Compound; Space group; Case; Method; Density of states within about 0.4 eV of the Fermi energy [states/eV per atom]
HfZr2Sc3CoBi2; Amm2; -; EV93; 0.868
Pt2S2SeTe; P3m1; neutral Se vacancy (site 1 of 2), 36-atom cell; r2SCAN+D3(BJ); 0.246